| Crystal | Symmetry | Theory | Result | observed |
|---|---|---|---|---|
| IrSiS | P2_1/c | HSE06 | theoretical least direct gap 1.55 eV; theoretical band gap with spin-orbit coupling 0.46 eV | - |
| Na3PdH5 | P4/mbm | HSE06 | theoretical least direct gap 3.40 eV | - |
| K3Na2AlGe2S8 | P1 | HSE06 | theoretical least direct gap 3.76 eV | - |
| SiBCP | P3m1 | HSE06 | theoretical least direct gap 3.44 eV; density 3.05 g/cm³; energy above competing phases 132 meV/atom | - |
| Rb2BrCl5 | Pmn21 | HSE06 | theoretical least direct gap 3.83 eV; theoretical band gap with spin-orbit coupling 3.73 eV | - |
| Sr4Sb2Te | I-42d | HSE06 | theoretical least direct gap 2.00 eV | - |
| BaC6Te | R3c | r2SCAN | theoretical least direct gap 2.91 eV | - |
| Li2HfNbIrPtGa2 | R3m | r2SCAN | theoretical least direct gap 1.46 eV; theoretical band gap with spin-orbit coupling 1.34 eV | - |
| BaLa2ZnO5 | I4/mcm | HSE06 | theoretical least direct gap 4.93 eV | - |
| Cs2PtSn12 | Fm-3 | HSE06 | theoretical least direct gap 1.19 eV | - |
| Ag2MgGeTe4 | I-4 | HSE06 | theoretical least direct gap 1.09 eV | - |
| Rb2BaGeTe4 | P213 | HSE06 | theoretical least direct gap 1.74 eV | - |
| CsYZnS3 | Cmcm | HSE06 | theoretical least direct gap 3.72 eV | - |
| Mg3HgSb8 | C222 | HSE06 | theoretical least direct gap 0.93 eV | - |
| NF3 | P6_3 | HSE06 | theoretical least direct gap 9.15 eV | - |
| Na3Li3As2 | P-3m1 | HSE06 | theoretical least direct gap 1.29 eV | - |
| Cs4NbInP4 | I222 | HSE06 | theoretical least direct gap 1.64 eV; density 3.94 g/cm³; energy above competing phases 11 meV/atom | - |
| ZrSnN2 | R-3m | HSE06 | theoretical least direct gap 1.17 eV; theoretical band gap with spin-orbit coupling 0.32 eV; density 7.02 g/cm³; energy above competing phases 446 meV/atom | - |
| Pb3In2S6 | C2/m | HSE06 | theoretical least direct gap 1.44 eV | - |
| Sr3MoO6 | P21/c | HSE06 | theoretical least direct gap 3.75 eV | - |
| PbSe | I41/amd | HSE06 | theoretical least direct gap 1.11 eV | PbSe (rocksalt, Fm-3m): smallest direct gap = 0.29 eV (300 K, direct) |
| GaTiTaO6 | P42nm | r2SCAN | theoretical least direct gap 2.31 eV | - |
| SrYbHf2O6 | Pmn2_1 | HSE06 | theoretical least direct gap 2.27 eV; theoretical band gap with spin-orbit coupling 1.63 eV | - |
| CdNiO3 | R-3 | r2SCAN+U | theoretical least direct gap 1.47 eV | - |